Task: estimate the DFT (r2SCAN) result for Ni₄Co₄Fe (I4/mmm, no. 139).
Answer: theoretical band gap 0.00 eV

Task: estimate the DFT (r2SCAN) result for Y₅GeSe₄ (I4/m, no. 87).
Answer: rigidity modulus 47 GPa and Young's modulus (Y) 117 GPa